Calculated properties

CrB-type ScSi (100) (space group Cmcm, No. 63) (9.9 Å film) was studied in PBEsol, where its surface energy equals 2.04 J/m2.

Within LDA, rhombohedral Zn2HgS2Se (11-20) (space group R3m, No. 160) (5.9 Å film) (remark: doubtful: it includes the strain energy of another functional's geometry) is found to have a surface energy of 0.48 J/m2.

Within PET-MAD-S 1.6 (machine-learned potential), tetragonal ScCaSe2 (100) (space group P4/nmm, No. 129) (6.0 Å film) is found to have a surface energy of 0.92 J/m2.

Within LDA, monoclinic Zr2Te (100) (space group C2/m, No. 12) (15.2 Å film) (remark: doubtful: it includes the strain energy of another functional's geometry) is found to have a surface energy of 0.92 J/m2.

tetragonal BiSr2F2 (101) (space group I4/mmm, No. 139) (11.6 Å film) was studied in r2SCAN, where its surface energy equals 0.67 J/m2.

Within PBEsol, monoclinic Ni7Pt2Co2 (100) (space group C2/m, No. 12) (11.4 Å film) is found to have a surface energy of 2.74 J/m2.

Within r2SCAN+SOC, the (10-10) surface of BaCa3Pd (space group P63/mmc) (21.1 Å film) (remark: doubtful: it includes the strain energy of another functional's geometry) is found to have a surface energy of 0.39 J/m2.

Within mBEEF, orthorhombic Pd4Ge (100) (space group Cmmm, No. 65) (8.0 Å film) (remark: doubtful: it includes the strain energy of another functional's geometry) is found to have a surface energy of 1.20 J/m2.

Within HSE12s, hexagonal InNi3 (0001) (space group P63/mmc, No. 194) (6.2 Å film) (remark: doubtful: it includes the strain energy of another functional's geometry) is found to have a surface energy of 0.58 J/m2.

trigonal Zn4SSe3 (11-20) (space group P3m1, No. 156) (9.8 Å film) was studied in Stillinger-Weber (force field), where its surface energy equals 0.99 J/m2.

Within PET-OMat-S (machine-learned potential), the (100) surface of Fe4Co3Pd (space group I4/mmm) (3.8 Å film) is found to have a surface energy of 2.06 J/m2.

Within PBEsol, monoclinic HfMg2O4 (110) (space group C2/m, No. 12) (12.6 Å film) is found to have a surface energy of 1.47 J/m2.

orthorhombic Ga5Rh6Sc (010) (space group Cmmm, No. 65) (12.8 Å film) was studied in r2SCAN, where its surface energy equals 1.53 J/m2.

Within HSE06, the (100) surface of Cd2SnGeAs4 (space group I-42m) (8.8 Å film) (remark: doubtful: it includes the strain energy of another functional's geometry) is found to have a surface energy of 0.64 J/m2.

Within PBEsol, the (100) surface of Sc2Mn2CSi2 (space group I4/mmm) (7.5 Å film) is found to have a surface energy of 1.94 J/m2.

Within BEEF-vdW, the (100) surface of Zr8Au (space group I4/mmm) (19.1 Å film) (remark: doubtful: it includes the strain energy of another functional's geometry) is found to have a surface energy of 1.86 J/m2.

Within SevenNet-0 (machine-learned potential), orthorhombic HgMgS2 (100) (space group Pna21, No. 33) (10.6 Å film) is found to have a surface energy of 0.31 J/m2.

Within r2SCAN, trigonal HgCdBeS3 (11-20) (space group P3m1, No. 156) (3.9 Å film) is found to have a surface energy of 0.17 J/m2.

Within PBEsol, the (110) surface of Ti3W2Zn (space group P4/mmm) (9.0 Å film) is found to have a surface energy of 2.42 J/m2.

trigonal Al2NiTi (11-20) (space group P3m1, No. 156) (7.0 Å film) was studied in PBEsol, where its surface energy equals 1.40 J/m2.

Within SevenNet-l3i5+D3(BJ) (machine-learned potential), the (010) surface of In2HfSiO7 (space group Cm) (8.8 Å film) is found to have a surface energy of 1.17 J/m2.

Within PBEsol, orthorhombic Ag3AuLa3 (100) (space group Imm2, No. 44) (5.6 Å film) is found to have a surface energy of 0.96 J/m2.

orthorhombic ZnCdMgTe3 (010) (space group Imm2, No. 44) (8.9 Å film) was studied in LDA (remark: doubtful: it includes the strain energy of another functional's geometry), where its surface energy equals 0.41 J/m2.

tetragonal VTiO4 (100) (space group I41md, No. 109) (9.7 Å film) was studied in HISS (remark: doubtful: it includes the strain energy of another functional's geometry), where its surface energy equals 0.64 J/m2.

Within TPSS, the (001) surface of rock-salt AgCl (space group Fm-3m) (16.3 Å film) (remark: doubtful: it includes the strain energy of another functional's geometry) is found to have a surface energy of 0.10 J/m2.

monoclinic AlGa4P3Sb2 (010) (space group Cm, No. 8) (8.1 Å film) was studied in HSE06, where its surface energy equals 0.64 J/m2.

Within PET-MAD-S 1.6 (machine-learned potential), the (110) surface of Mg3PtAu2 (space group P4/mmm) (9.0 Å film) is found to have a surface energy of 1.06 J/m2.

Within r2SCAN, monoclinic MnCuSrSe3 (010) (space group P21/m, No. 11) (5.9 Å film) is found to have a surface energy of 0.55 J/m2.

orthorhombic WLa2N4 (001) (space group Fddd, No. 70) (9.8 Å film) was studied in PBEsol, where its surface energy equals 0.98 J/m2.

Within HSE06, orthorhombic CuLaO3 (100) (space group Pbcm, No. 57) (8.0 Å film) is found to have a surface energy of 0.79 J/m2.

Within optB88-vdW, the (100) surface of BaGaAl (space group P4/nmm) (11.1 Å film) (remark: doubtful: it includes the strain energy of another functional's geometry) is found to have a surface energy of 0.74 J/m2.

Within PET-OMat-S (machine-learned potential), hexagonal Ti3Hf3Ge2Si (10-10) (space group P-62m, No. 189) (12.1 Å film) is found to have a surface energy of 2.01 J/m2.